First-principles data

With DFT-r2SCAN, we obtain for Nb2O2(Se2O5)(SeO3)2 (Pc, #7) a mass per unit volume of 4.27 g/cm³, an energy relative to competing phases of -21 meV per atom and an E_coh per atom of 4.68 eV per atom.
Calculations on ScGaO3 (C2/m, #12) with Slack's formula on r²SCAN's elastic constants yield a lattice thermal conductivity at 300 K from the Slack model of 9.06 W/m-K.
Calculations on PdTl2(211) surface (I4/mcm, #140) with DFT-r2SCAN yield a surface energy σ of 0.52 J/m².
Calculations on YBi3O6 (R-3, #148) with DFT-r2SCAN yield a bulk modulus K of 54 GPa.
With DFT-r2SCAN, we obtain for Pt5GaP(113) surface (P4/mmm, #123) a work function of 5.39 eV.
With r²SCAN+U, we obtain for Gd2Mo4O15 (P21/c, #14) a bulk modulus K of 49 GPa.
Calculations on Tl3TaSe4 (thallium tantalum selenide) (I-43m, #217) with HSEsol yield an E_form of -0.62 eV per atom.
Calculations on TiN (titanium mononitride) with DFT-r2SCAN yield an E_form of -1.92 eV per atom. Experiment gives TiN (Fm-3m) a formation enthalpy of -336.2 kJ/mol (B1, 298 K).
Calculations on LaCoNi4 (Cmmm, #65) with DFT-r2SCAN yield a magnetic moment per atom of 0.54 μ_B/atom.
With DFT-r2SCAN, we obtain for CrB-type ZrNi(111) surface (no spin) a surface energy σ of 1.82 J/m².
Calculations on perovskite RbMnF3 (Pm-3m) with r²SCAN+rVV10 yield a maximum on-site magnetic moment of 4.20 μ_B, a μ_0M_s of 0.00 T and an energetic preference for ferromagnetism over the lowest-lying alternative ordering of -49 meV per magnetic atom.
With DFT-r2SCAN, we obtain for AcAg4Tl (F-43m, #216) a bulk modulus K of 73 GPa.
With DFT-HSE06, we obtain for ZrVF6 (Fm-3m) a theoretical minimum direct band gap of 3.30 eV.
Calculations on PuIn3 (Pm-3m) with DFT-r2SCAN yield a magnetic moment per atom of 0.00 μ_B/atom.
Calculations on SiSe (silicon monoselenide) (Cmc21, #36) with G0W0 with spin-orbit coupling yield a theoretical electronic band gap of 1.37 eV.
With DFT-r2SCAN, we obtain for MgZnS2 (Pna21, #33) (temperature: 300) a lattice thermal conductivity along the most conductive direction at 300 K (BTE, r2SCAN) of 13.47 W/m-K, a mean κ_lat at 300 K with no phonon–isotope scattering (r2SCAN phonon BTE) of 13.27 W/m-K, a 4ph share of heat-carrying phonon scattering at T = 300 K in r2SCAN of 8.3 %, a phonon mean free path at which the normalized cumulative κ_L reaches 0.5 (BTE with r2SCAN, T = 300 K) of 196.5 nm, a lattice contribution to the thermal conductivity along a at 300 K (Boltzmann transport, r2SCAN functional) of 12.32 W/m-K and a component of the lattice thermal conductivity tensor along b at 300 K (DFT-r2SCAN, BTE) of 12.73 W/m-K.
Calculations on Zn8Te7Se (P-42m, #111) with r²SCAN+rVV10 yield a magnetic moment per atom of 0.00 μ_B/atom.
With r²SCAN+rVV10, we obtain for zinc-blende ZnPo a mass per unit volume of 7.33 g/cm³, an energy relative to competing phases of -260 meV per atom and an E_coh per atom of 2.34 eV per atom. In experiments on it, the density is 7.2 g/cm³ (sphalerite).
Calculations on MgZn3O4 (Pmn21, #31) (temperature: 300) with Boltzmann equation in r²SCAN yield an orientation-averaged phonon thermal conductivity at 300 K from r²SCAN Boltzmann transport calculations of 27.96 W/m-K, a lattice thermal conductivity along the least conductive direction at 300 K (r2SCAN) of 26.5 W/m-K, a max-to-min anisotropy ratio of the phonon thermal conductivity at 300 K from r²SCAN BTE calculations of 1.15, an average relative linewidth ⟨Γ/ω⟩ at 300 K from the r2SCAN phonon Boltzmann equation of 1.02 % and a relative coherence contribution to the lattice thermal conductivity at 300 K (BTE, r2SCAN) of 0.95 %.
With DFT-r2SCAN, we obtain for Heusler Co2MnGe(210) surface a surface energy σ of 2.22 J/m².
With DFT-r2SCAN, we obtain for Sr2Zn3Al (P-6m2) a rigidity modulus of 21 GPa and a modulus of elasticity of 53 GPa.
Calculations on KCaBO3 (C2/c, #15) with r²SCAN0 yield a theoretical electronic band gap of 6.31 eV.
With HSE06, on the structure from r²SCAN+U, of the electrons alone, at long wavelengths, we obtain for brownmillerite C4AF a birefringence of 0.143 and an optical index n of 1.933. As measured, Ca2FeAlO5 (Ima2) has a refractive index of 2.01 (brownmillerite).
With DFT-r2SCAN, we obtain for Zn5Se4S (I-4, #82) a reflectivity at 58.4 nm (TDDFT) of 4.8 %, a reflectivity at 30.4 nm (TDDFT) of 0.18 %, a TD-DFT optical penetration depth δ_p at λ = 58.4 nm of 19.2 nm and a TD-DFT optical penetration depth δ_p at λ = 30.4 nm of 54.3 nm.